Computed values

At the LDA level, the (1 1 0) face of SrMg₂Y (P4/mmm, No. 123) (13.9 Å thick film) shows a calculated energy band gap of 0.00 eV.

According to HSE06, the (001) surface of BaSrGe3 (Cmcm) (4.2 Å film) has a calculated energy band gap of 0.00 eV.

According to HSE12s, the (1 1 0) face of Zr₃Ni₂Si₄ (C2/m, No. 12) (10.8 Å thick film) has a calculated energy band gap of 0.00 eV.

According to HSE06, Ga2SeSTe (Cc) has a calculated energy band gap of 2.80 eV.

According to HISS+SOC, Fr2ScAgCl6 (Fm-3m) has a calculated energy band gap of 5.67 eV.

According to r2SCAN+D3(BJ), a nanosheet of ZrSe₂Br₂ (P1̄, No. 2) (2 layers thick) has a calculated energy band gap of 1.62 eV.

In experiments on bulk Al (Fm-3m), the band gap is 0 eV (a metal, no gap). At the optB86b-vdW level, the (1 1 0) face of aluminium (I4/mmm, No. 139) (16.0 Å thick film) shows a calculated energy band gap of 0.00 eV.

At the HSE06 level, the (101̄0) face of Nb₃V₃Pt₂ (R32, No. 155) (10.1 Å thick film) shows a calculated energy band gap of 0.00 eV.